Computed values

the study of a defect (r2SCAN+rVV10, against HSE06's band edges, with one trapped carrier's self-interaction removed) run on RbGeI3 (space group P212121), interstitial H finished: defect formation energy at mid-gap under the most favorable growth conditions = 1.20 eV